{"compound": "Ni solute at the Σ5 (210)[001] STGB in bcc Mo", "system": "solute concentration per unit boundary area: 1.13 nm⁻²", "method": "RPBE", "remark": "the same calculation in r2SCAN missed its lab check", "solute segregation energy from its most stable site in bulk Mo to the most favourable segregation site (negative for exothermic segregation) [eV]": -1.37}